Formula  Space group  System  Method  Remark  Result  lab value
Pt3Cu2Hg3  P4mm, #99  biaxially strained by -0.5% in the (001) plane  DFT-PBEsol  -  volume per atom 16 A^3/atom  -
Sc3PbC  Pm-3m, #221  -  DFT (r2SCAN)  -  ν_VRH 0.184; speed of sound (longitudinal, polycrystalline) 5.846 km/s; vt (polycrystal) 3.638 km/s; θD^el 448.3 K  -
ordered Hf0.5Zr0.5O2  Pc, #7  -  DFT-PBEsol  -  calculated direct gap Eg,dir 4.141 eV  -
Nb5Ge3  I4/mcm  -4.5% biaxial strain in the (110) plane, other dimensions held  CHGNet 0.3.0 (machine-learned potential)  -  E_strained − E_unstrained 84.46 meV atom⁻¹; mean in-plane stress (negative in compression) -20.80 GPa  -
CaNi4S8  R-3m, #166  -  DFT (r2SCAN)  not the ground state  calculated band-gap energy 0.0 eV  -
ordered Hg0.25Zn0.75S  P3m1, #156  shear strain of +1.12% between the [1-100] and [11-20] directions  DFT (r2SCAN)  -  harmonic average of the effective mass of holes over crystal directions 0.614 m₀; E_strained − E_unstrained 0.220 meV atom⁻¹; shear component of the stress tensor 0.298 GPa  -
TaPt2S6  C2/m, #12  -  r2SCAN+rVV10  doubtful: it includes the strain energy of another functional's geometry  E_f -0.7 eV atom⁻¹  -
4H-ZnS  -  biaxially strained by +1.6% in the (10-10) plane  DFT-PBEsol  -  harmonic average of the effective mass of holes over crystal directions 0.407 m₀; E_strained − E_unstrained 3.644 meV atom⁻¹; mean in-plane stress (negative in compression) 2.087 GPa  unstrained ZnS (phase not stated): hole mass 0.58 m_e